Compound	Space group	Case	Functional	Remark	Ordinary Hall coefficient R0 at 295 K in a weak field parallel to a (negative for electron-like carriers) [×10⁻¹⁰ m³/C]	Ordinary weak-field Hall coefficient at 295 K with the field along the c axis (negative for electron-like carriers) [×10⁻¹⁰ m³/C]	low-field ordinary Hall constant at 295 K, averaged over field directions (positive if hole-like) [×10⁻¹⁰ m³/C]
Mg2Tl	P-62m	r2SCAN structure	r²SCAN + Boltzmann transport with a constant relaxation time	this method missed its lab check on Hall coefficients for a constant mean free path; a component's sign depends on the scattering that is assumed	1.31	1.32	1.31